Computed values

Calculations on the initial uptake of tricarbonyl(2,3-dimethylbutadiene)ruthenium with no inhibitor on bare ruthenium(0001) versus amorphous TiO₂, OH coverage 4.1 nm⁻² (under 10 Pa of precursor) with transition-state theory on optB88-vdW//r²SCAN+rVV10 (no better than guessing on published processes) (remark: r2SCAN+rVV10 missed its lab check on sticking probabilities; first steps on ideal surfaces, not a film's selectivity; one patch of a glass that a learned potential made; the limits are for a further step that takes 1 s or no time; this approach missed its lab check on selectivity; uptake on Ru(0001) may be too high) yield a lower limit of log10 of the uptake-rate ratio Ru(0001)/TiO₂ at 150 °C of 1.5, a lower limit of log10 of the uptake-rate ratio Ru(0001)/TiO₂ at 250 °C of 2.3, a lower limit of log10 of the uptake-rate ratio Ru(0001)/TiO₂ at 350 °C of 2.8, an upper limit of log10 of the uptake rate on Ru(0001) over that on TiO₂ at 150 °C of 10.1, an upper limit of log10 of the uptake rate on Ru(0001) over that on TiO₂ at 250 °C of 11.2 and an upper limit of log10 of the uptake rate on Ru(0001) over that on TiO₂ at 350 °C of 10.2.